## the gas-phase protolysis Pt(CH3)(OH)(CO)2 + H2O → Pt(OH)2(CO)2 + CH4
PBE0-D3(BJ)//ωB97X-D3(BJ) results
remark: the same calculation in ωB97M-V missed its lab check on transition metals' reaction enthalpies
ΔH_r(T = 298 K): 4.6 kJ mol⁻¹

## protonolysis reaction In(CH3)2I(g) + HI(g) → In(CH3)I2(g) + CH4(g)
ωB97M-V//ωB97X-D3(BJ) results
ΔH_r(T = 298 K): -155.5 kJ mol⁻¹
reaction free energy ΔG at 100 °C and 1 bar: -149.8 kJ mol⁻¹
reaction free energy ΔG at 200 °C and 1 bar: -148.1 kJ mol⁻¹
reaction free energy ΔG at 300 °C and 1 bar: -146.2 kJ mol⁻¹
reaction free energy ΔG at 400 °C and 1 bar: -144.1 kJ mol⁻¹

## the gas-phase abstraction Ti(CH3)2Cp2 + O → Ti(CH2)(CH3)Cp2 + OH
ωB97M-V//ωB97X-D3(BJ) results
remark: this method missed its lab check on transition metals' reaction enthalpies
ΔH_r(T = 298 K): -25.1 kJ mol⁻¹
reaction free energy ΔG at 100 °C and 1 bar: -36.6 kJ mol⁻¹
reaction free energy ΔG at 200 °C and 1 bar: -39.9 kJ mol⁻¹
reaction free energy ΔG at 300 °C and 1 bar: -43.3 kJ mol⁻¹
reaction free energy ΔG at 400 °C and 1 bar: -46.8 kJ mol⁻¹

## gas-phase reaction SiH2(CH3)(N(CH3)2) + H2 → SiH3N(CH3)2 + CH4
ωB97M-V//ωB97X-D3(BJ) results
ΔH_r(T = 298 K): -10.1 kJ mol⁻¹
reaction free energy ΔG at 100 °C and 1 bar: -18.7 kJ mol⁻¹
reaction free energy ΔG at 200 °C and 1 bar: -20.9 kJ mol⁻¹
reaction free energy ΔG at 300 °C and 1 bar: -22.7 kJ mol⁻¹
reaction free energy ΔG at 400 °C and 1 bar: -24.2 kJ mol⁻¹

## reaction in which gaseous RhCl3 and Al(N(CH3)2)3 swap ligands to produce gaseous Rh(N(CH3)2)Cl2 and Al(N(CH3)2)2Cl
r²SCAN-D4//ωB97X-D3(BJ) results
remark: not checked against measurements; a ground state's spin is unsure
ΔH_r(T = 298 K): -146.1 kJ mol⁻¹

## protonolysis reaction AlFI2(g) + HI(g) → AlI3(g) + HF(g)
ωB97M-V//ωB97X-D3(BJ) results
ΔH_r(T = 298 K): 36.8 kJ mol⁻¹
reaction free energy ΔG at 100 °C and 1 bar: 43.0 kJ mol⁻¹
reaction free energy ΔG at 200 °C and 1 bar: 45.0 kJ mol⁻¹
reaction free energy ΔG at 300 °C and 1 bar: 47.0 kJ mol⁻¹
reaction free energy ΔG at 400 °C and 1 bar: 49.1 kJ mol⁻¹

## the gas-phase reaction Zn(C2H5)2 → Zn(C2H5) + C2H5
ωB97M-V//PBE0-D3(BJ) results
remark: not checked against measurements
ΔH_r(T = 298 K): 275.3 kJ mol⁻¹

## gas-phase protolysis Ti(N(CH3)2)2Cl2 + N2H4 → Ti(N(CH3)2)(NH2NH)Cl2 + HN(CH3)2
PW6B95-D3(BJ)//ωB97X-D3(BJ) results
remark: the same calculation in ωB97M-V missed its lab check on transition metals' reaction enthalpies
ΔH_r(T = 298 K): -25.1 kJ mol⁻¹

## the gas-phase protolysis MoBr4 + HCl → MoBr3Cl + HBr
CCSD(T)//ωB97X-D3(BJ) results
remark: the same calculation in ωB97M-V missed its lab check on transition metals' reaction enthalpies
ΔH_r(T = 298 K): 10.7 kJ mol⁻¹

## gas-phase protolysis RuCp2 + CH3CH2OH → Ru(CH3CH2O)Cp + CpH
r²SCAN-D4//ωB97X-D3(BJ) results
remark: the same calculation in ωB97M-V missed its lab check on transition metals' reaction enthalpies
ΔH_r(T = 298 K): 233.0 kJ mol⁻¹

## reaction of NiCl2 with SiHCl3 to form Ni(SiCl3)Cl and HCl in the gas phase
CCSD(T)//ωB97X-D3(BJ) results
remark: not checked against measurements; a large T1 diagnostic; an atom bridges the metal and another atom in the product
ΔH_r(T = 298 K): 59.5 kJ mol⁻¹

## the gas-phase protolysis Ta(CH3O)(CH3)2Cl2 + CH3OH → Ta(CH3O)2(CH3)Cl2 + CH4
PW6B95-D3(BJ)//ωB97X-D3(BJ) results
remark: the same calculation in ωB97M-V missed its lab check on transition metals' reaction enthalpies
ΔH_r(T = 298 K): -171.9 kJ mol⁻¹

## abstraction reaction SiCl(CH3)3 + F → SiCl(CH2)(CH3)2 + HF in the gas phase
ωB97M-V//ωB97X-D3(BJ) results
ΔH_r(T = 298 K): -134.3 kJ mol⁻¹
reaction free energy ΔG at 100 °C and 1 bar: -146.5 kJ mol⁻¹
reaction free energy ΔG at 200 °C and 1 bar: -149.7 kJ mol⁻¹
reaction free energy ΔG at 300 °C and 1 bar: -153.0 kJ mol⁻¹
reaction free energy ΔG at 400 °C and 1 bar: -156.2 kJ mol⁻¹

## the gas-phase protolysis CuCl + CH3CH2OH → Cu(CH3CH2O) + HCl
PW6B95-D3(BJ)//ωB97X-D3(BJ) results
remark: the same calculation in ωB97M-V missed its lab check on transition metals' reaction enthalpies
ΔH_r(T = 298 K): 123.9 kJ mol⁻¹

## gas-phase oxidative addition Ru(acac)2(CO) + CH3OH → RuH(CH3O)(acac)2(CO), acac: acetylacetonate
r²SCAN-D4//ωB97X-D3(BJ) results
remark: the same calculation in ωB97M-V missed its lab check on transition metals' reaction enthalpies; a species has a lower, rearranged form
ΔH_r(T = 298 K): 48.1 kJ mol⁻¹

## gas-phase oxidative-addition pathway from CoH(PF3)3 + SiH4 to CoH2(SiH3)(PF3)3
PW6B95-D3(BJ)//ωB97X-D3(BJ) results
remark: the same calculation in ωB97M-V missed its lab check on transition metals' reaction enthalpies
ΔH_r(T = 298 K): -103.7 kJ mol⁻¹

## gas-phase ligand exchange Mo((CH3)3CN)2Cl2 + Al(CH3)3 → Mo((CH3)3CN)2(CH3)Cl + Al(CH3)2Cl
PW6B95-D3(BJ)//ωB97X-D3(BJ) results
remark: not checked against measurements
ΔH_r(T = 298 K): -33.2 kJ mol⁻¹

## gas-phase silylation NiCp(NO) + SiH4 → Ni(SiH3)(NO) + CpH
PBE0-D3(BJ)//ωB97X-D3(BJ) results
remark: not checked against measurements; spin-contaminated
ΔH_r(T = 298 K): 179.1 kJ mol⁻¹

## protonolysis reaction WO(OH)3F(g) + H2O(g) → WO(OH)4(g) + HF(g)
PBE0-D3(BJ)//ωB97X-D3(BJ) results
remark: the same calculation in ωB97M-V missed its lab check on transition metals' reaction enthalpies
ΔH_r(T = 298 K): 45.2 kJ mol⁻¹

## gas-phase oxidative addition Cu(hfac) + NH3 → CuH(hfac)(NH2), hfac: hexafluoroacetylacetonate
PW6B95-D3(BJ)//ωB97X-D3(BJ) results
remark: the same calculation in ωB97M-V missed its lab check on transition metals' reaction enthalpies; a species has a lower, rearranged form; a species is a high-lying triplet, not what would really form
ΔH_r(T = 298 K): 209.5 kJ mol⁻¹

## protonolysis channel of the gas-phase TiCl4 + CH3C(O)OH reaction leading to Ti(CH3C(O)O)Cl3 + HCl
PBE0-D3(BJ)//ωB97X-D3(BJ) results
remark: the same calculation in ωB97M-V missed its lab check on transition metals' reaction enthalpies
ΔH_r(T = 298 K): 9.5 kJ mol⁻¹

## protonolysis reaction Al(CH3)2Cl(g) + PH3(g) → Al(CH3)2(PH2)(g) + HCl(g)
ωB97M-V//ωB97X-D3(BJ) results
ΔH_r(T = 298 K): 127.0 kJ mol⁻¹
reaction free energy ΔG at 100 °C and 1 bar: 125.3 kJ mol⁻¹
reaction free energy ΔG at 200 °C and 1 bar: 124.6 kJ mol⁻¹
reaction free energy ΔG at 300 °C and 1 bar: 123.7 kJ mol⁻¹
reaction free energy ΔG at 400 °C and 1 bar: 122.7 kJ mol⁻¹

## the gas-phase ligand exchange SiF4 + TiCl4 → SiClF3 + TiCl3F
CCSD(T)//ωB97X-D3(BJ) results
remark: not checked against measurements
ΔH_r(T = 298 K): 44.5 kJ mol⁻¹

## abstraction reaction WBr5 + SiCl3 → WBr4 + SiBrCl3 in the gas phase
ωB97M-V//ωB97X-D3(BJ) results
remark: this method missed its lab check on transition metals' reaction enthalpies; strong spin-orbit coupling is left out
ΔH_r(T = 298 K): -223.4 kJ mol⁻¹
reaction free energy ΔG at 100 °C and 1 bar: -217.7 kJ mol⁻¹
reaction free energy ΔG at 200 °C and 1 bar: -215.7 kJ mol⁻¹
reaction free energy ΔG at 300 °C and 1 bar: -213.5 kJ mol⁻¹
reaction free energy ΔG at 400 °C and 1 bar: -211.3 kJ mol⁻¹

## the gas-phase protolysis Al(OH)Cl2 + H2O → Al(OH)2Cl + HCl
ωB97M-V//ωB97X-D3(BJ) results
ΔH_r(T = 298 K): 17.0 kJ mol⁻¹
reaction free energy ΔG at 100 °C and 1 bar: 19.4 kJ mol⁻¹
reaction free energy ΔG at 200 °C and 1 bar: 19.9 kJ mol⁻¹
reaction free energy ΔG at 300 °C and 1 bar: 20.2 kJ mol⁻¹
reaction free energy ΔG at 400 °C and 1 bar: 20.4 kJ mol⁻¹

## the gas-phase abstraction Ti(N(CH3)2)2Cl2 + CH3 → Ti(N(CH3)2)2Cl + CH3Cl
r²SCAN-D4//ωB97X-D3(BJ) results
remark: the same calculation in ωB97M-V missed its lab check on transition metals' reaction enthalpies
ΔH_r(T = 298 K): 122.3 kJ mol⁻¹

## the gas-phase abstraction GeH4 + Br → GeH3 + HBr
CCSD(T)//ωB97X-D3(BJ) results
ΔH_r(T = 298 K): -5.0 kJ mol⁻¹

## the gas-phase oxidative addition Ru(C6H6) + GeH4 → RuH(C6H6)(GeH3)
PW6B95-D3(BJ)//ωB97X-D3(BJ) (ωB97X-V for some structures) results
remark: the same calculation in ωB97M-V missed its lab check on transition metals' reaction enthalpies
ΔH_r(T = 298 K): -169.1 kJ mol⁻¹

## protonolysis reaction AlCl3(g) + HBr(g) → AlBrCl2(g) + HCl(g)
ωB97M-V//ωB97X-D3(BJ) results
ΔH_r(T = 298 K): 1.9 kJ mol⁻¹
reaction free energy ΔG at 100 °C and 1 bar: -1.2 kJ mol⁻¹
reaction free energy ΔG at 200 °C and 1 bar: -1.9 kJ mol⁻¹
reaction free energy ΔG at 300 °C and 1 bar: -2.7 kJ mol⁻¹
reaction free energy ΔG at 400 °C and 1 bar: -3.4 kJ mol⁻¹

## gas-phase silylation Ir(hfac)(CO)2 + Si2H6 → Ir(SiH3)(CO)2 + SiH3OC(CF3)(CHC(CF3)(O)), hfac: hexafluoroacetylacetonate
r²SCAN-D4//ωB97X-D3(BJ) results
remark: not checked against measurements
ΔH_r(T = 298 K): 95.8 kJ mol⁻¹

## gas-phase silylation TaH3Cp2 + SiH4 → TaH2(SiH3)Cp2 + H2
PW6B95-D3(BJ)//ωB97X-D3(BJ) results
remark: not checked against measurements
ΔH_r(T = 298 K): -34.2 kJ mol⁻¹

## the gas-phase abstraction MoCp2Cl2 + SiH3 → MoCp2Cl + SiH3Cl
ωB97M-V//ωB97X-D3(BJ) results
remark: this method missed its lab check on transition metals' reaction enthalpies
ΔH_r(T = 298 K): -180.7 kJ mol⁻¹
reaction free energy ΔG at 100 °C and 1 bar: -180.6 kJ mol⁻¹
reaction free energy ΔG at 200 °C and 1 bar: -180.3 kJ mol⁻¹
reaction free energy ΔG at 300 °C and 1 bar: -180.0 kJ mol⁻¹
reaction free energy ΔG at 400 °C and 1 bar: -179.6 kJ mol⁻¹